Q: What does r²SCAN on r²SCAN+rVV10 geometries give for Y in place of Hf paired with a vacancy of O at the 180° domain wall on (010) in polar orthorhombic (Pca21) Hf0.5Zr0.5O2 (with the tetragonal pattern kept and the polar layers in register, cations ordered in planes that alternate along c, charge +1, defect at (0, 0, 0) and (-0.25, -0.25, 0.25) of the non-polar parent's cell, 3-fold O site, one defect per 53 Å² of wall, wall moving with oxygen staying in its cation tetrahedron) (remark: not checked against measurements)?
A: The pristine-wall migration barrier for the same area of wall is 0.158 eV.

Task: estimate the r²SCAN+rVV10 result for a free-standing (111) slab of monoclinic (P21/c) Hf0.5Zr0.5O2 with 5 cation layers (Hf and Zr in alternate planes, with 4 × (O added as a peroxide) on each face per 49 Å² cell) (remark: not checked against measurements).
Answer: E_surf (mean of both faces, relative to the crystal and free O2 at 0 K) 2.2 J/m^2, relative energy (references: bulk monoclinic P21/c and free O2, 0 K) 669.5 meV per cation, ΔE per O added as peroxide (from bare film + O2, ΔE < 0 favourable) 0.417 eV, magnitude of the vacuum potential step across the slab 0.14 eV and shift in bulk-based ionization potential from the bare-slab value (averaged over both surfaces) 1.05 eV

Task: estimate the r²SCAN result for F on O's site next to a vacancy of Ge in alpha-quartz GeO2 (space group P3121) (in its lowest form at each charge) (remark: not checked against measurements).
Answer: lowest principal value of the elastic dipole tensor for q = -1, EF = E_VBM (positive = expansive) -10.2 eV, median eigenvalue of Pij for q = -1 and EF = Ev (positive = lattice expansion) -1.3 eV and largest principal elastic dipole component, q = -1, Fermi level referenced to and set at the VBM (positive sign for lattice dilation) 2.7 eV

Q: What does B3LYP-D4/C-PCM give for Sn-O bond breaking by F⁻(aq) in SnO2 modeled as a Sn(OH)3-OSn(OH)3 cluster (6 further explicit waters, etchant at 1 mol/L, a path on which the metal first binds the new group) (remark: this method missed its lab check; rough, as its top isn't a saddle; a lower path may exist; the metal has fewer neighbors than in many solids, so may react far more easily than its film; the metal may hold too few waters; ωB97M-V's barriers on metals are below measured ones; forms with a further bridge, which can be much lower, were left out)?
A: The ΔG at 25 °C from the lower to the upper of the two points defining the ωB97M-V barrier is 70.5 kJ mol⁻¹.

Q: What does ωB97X-D3(BJ) give for gaseous SiMe3(NMe2)⁺ (doublet, cation of: (dimethylamino)trimethylsilane (DMATMS))?
A: The Si Hirshfeld charge is 0.47 e, the net charge on each methyl ligand from Hirshfeld population analysis is 0.00 e, the dimethylamido ligand charge (Hirshfeld) is 0.54 e, the Hirshfeld atomic spin population of silicon is 0.03, the unpaired spin population on each methyl ligand from Hirshfeld analysis is 0 and the Hirshfeld spin population of the NMe2 group is 0.92.

Q: What does r²SCAN+rVV10 give for the reaction NH2(surface) + HCl(g) → Cl(surface) + NH3(g) on NH2/NH-terminated β-Si3N4(0001) (6.0/6.0 per nm²) after swapping 2.0 NH2 per nm² for Cl (1.50 nm² cell) (remark: not checked against measurements)?
A: The ΔEr averaged over coverage from 0 to this value is -0.48 eV and the ΔEr averaged over the coverage interval starting at 0.7 nm⁻² and ending at this coverage is -0.49 eV.

Task: estimate the harmonic transition-state theory on optB88-vdW//rev-vdW-DF2 result for the reaction NH2* → NH* + H* on Rh(111) precovered with 7.9 NH per nm² (1.01 nm² cell) (remark: the same calculation in rev-vdW-DF2 missed its lab check on clean surfaces' barriers; the layer rearranges into a higher form than its reference, and a lower one may exist; the barrier may be too high, as the path starts above the reactants' lowest state).
Answer: log10 k_fwd (s⁻¹) at 200 °C -1.6, log10 k_fwd (s⁻¹) at 300 °C 0.9 and log10 k_fwd (s⁻¹) at 400 °C 2.8

Q: What does PBEsol + Landauer transport give for Al at the Σ13 (431)[-111] symmetric tilt grain boundary in bcc Mo (substituting for Mo, 3.95 solute atoms per nm²) (remark: the same calculation in r2SCAN missed its lab check on pure metals' clean boundaries; may not be converged)?
A: The ΔRA relative to the clean boundary is 0.269 fΩ m², the area-specific resistance is 1.04 fΩ m², the average probability of electron reflection is 56.0 % and the Landauer conductance divided by cross-sectional area is 0.5387 ×10¹⁵ S/m².

Q: What does RPBE ΔSCF on r²SCAN+rVV10 geometries give for an O atom (bonded to H and C, and to W of the surface) of intact adsorbed BuOH on clean W(110) surface (coverage 0.88 per nm²) (remark: its lab check passed, but had no case like this)?
A: The binding energy of the O 1s photoemission line (zero at the Fermi level, calibrated using one measured line) is 533.49 eV.

Q: What does r²SCAN+rVV10 give for an interstitial iron atom (Fe_i) in 3R-molybdenum disulfide?
A: The Fe–S nearest-neighbour bond length for charge +2 is 2.32 Å, the Fe–S nearest-neighbour bond length for charge +1 is 2.29 Å, the Fe–S nearest-neighbour bond length for charge 0 is 2.09 Å and the Fe–S nearest-neighbour bond length for charge -1 is 2.09 Å.

Task: estimate the ωB97M-V//ωB97X-D3(BJ) result for gaseous TaCl (name: tantalum monochloride) (remark: a ground state's spin is unsure).
Answer: 2S+1 (ground state) 3

Q: What does r²SCAN+rVV10 give for initially clean NiSi(010) (Pnma setting, b the shortest axis) after adsorption of 14.2 H/nm² (1.13 nm² cell) (remark: a rebuilt layer, which a real surface needn't reach; from a provisional projection; the starting surface has a lower form)?
A: The ICOHP_avg of unbroken back bonds to Ni and Si (pre-modification, surface Si that bonds to 1 added H) is -2.22 eV and the ICOHP averaged over the intact back bonds from surface Si carrying 1 added H to its Ni and Si neighbors, after modification is -2.14 eV.